C12H21NO (space group P21)
functional: r2SCAN+rVV10
distance between the nearest hydrogen and oxygen atoms: 1.00 Å
distance between the nearest carbon and hydrogen atoms: 1.09 Å
first-neighbor distance r(C–C): 1.34 Å
distance between the nearest carbon and oxygen atoms: 1.42 Å
distance between the nearest carbon and nitrogen atoms: 1.48 Å

InTi3C2 MAX phase
functional: r²SCAN
distance between the nearest titanium and carbon atoms: 2.08 Å
distance between the nearest titanium and indium atoms: 3.03 Å

Pt5Fe2 (space group C2/c)
functional: r²SCAN
distance between the nearest iron and platinum atoms: 2.61 Å

C16H12N2O (space group P-1)
functional: r2SCAN+rVV10
distance between the nearest hydrogen and oxygen atoms: 1.00 Å
distance between the nearest carbon and hydrogen atoms: 1.08 Å
first-neighbor distance r(C–C): 1.22 Å
distance between the nearest carbon and nitrogen atoms: 1.33 Å

CoMgO3 (space group Pnma)
functional: r2SCAN+U
distance between the nearest cobalt and oxygen atoms: 1.85 Å
distance between the nearest magnesium and oxygen atoms: 2.02 Å

Co2SbTe2 (space group P63/mmc)
functional: r2SCAN+rVV10
distance between the nearest cobalt and tellurium atoms: 2.54 Å
distance between the nearest cobalt and antimony atoms: 2.55 Å

SrCaSnP2O8 (space group P21/m)
functional: r²SCAN
distance between the nearest phosphorus and oxygen atoms: 1.52 Å
distance between the nearest tin and oxygen atoms: 2.12 Å
distance between the nearest calcium and oxygen atoms: 2.32 Å
distance between the nearest strontium and oxygen atoms: 2.55 Å

LuNaK2P2 (space group Ibam)
functional: r2SCAN+rVV10
distance between the nearest lutetium and phosphorus atoms: 2.67 Å
distance between the nearest sodium and phosphorus atoms: 2.92 Å
distance between the nearest potassium and phosphorus atoms: 3.25 Å

PuBa2LiO6 (space group Fm-3m)
functional: r²SCAN
distance between the nearest plutonium and oxygen atoms: 2.00 Å
distance between the nearest lithium and oxygen atoms: 2.17 Å
distance between the nearest barium and oxygen atoms: 2.95 Å

PbCaLi2Cl6 (space group R3)
functional: r²SCAN
distance between the nearest lithium and chlorine atoms: 2.47 Å
distance between the nearest calcium and chlorine atoms: 2.75 Å
distance between the nearest lead and chlorine atoms: 2.89 Å

Cs2H3AsSeO8 (space group P-1)
functional: r²SCAN
distance between the nearest hydrogen and oxygen atoms: 1.00 Å
distance between the nearest arsenic and oxygen atoms: 1.63 Å
distance between the nearest selenium and oxygen atoms: 1.63 Å
distance between the nearest cesium and oxygen atoms: 3.03 Å

In11Sr3 (space group Immm)
functional: r²SCAN
first-neighbor distance r(In–In): 2.86 Å
distance between the nearest strontium and indium atoms: 3.51 Å

Bi2CuVO7 (space group P-1)
functional: r2SCAN+U
distance between the nearest vanadium and oxygen atoms: 1.68 Å
distance between the nearest copper and oxygen atoms: 1.82 Å
distance between the nearest bismuth and oxygen atoms: 2.28 Å

Cd3K2Te4 (space group Pnma)
functional: r2SCAN+rVV10
distance between the nearest cadmium and tellurium atoms: 2.79 Å
distance between the nearest potassium and tellurium atoms: 3.48 Å

In7MgBa12 (space group R-3)
functional: r²SCAN
distance between the nearest magnesium and indium atoms: 3.01 Å
distance between the nearest barium and indium atoms: 3.48 Å

strontium ferrate(IV) (space group P21/m)
functional: r2SCAN+U
distance between the nearest iron and oxygen atoms: 1.76 Å
distance between the nearest strontium and oxygen atoms: 2.49 Å